Simulation summary

formula & space group & method & K_0 [GPa] \\
\hline
InGa3Al2As4N2 & Cm, No. 8 & SevenNet-0 (machine-learned potential) & 59 \\
FeTeS & P21/c, No. 14 & DFT (PBE) & 111 \\
La2BiGaBr3 & P4/mmm, No. 123 & PET-OMAD-S (machine-learned potential) & 43 \\
TiIrSi2 & P21/m, No. 11 & PET-MAD-S 1.6 (machine-learned potential) & 171 \\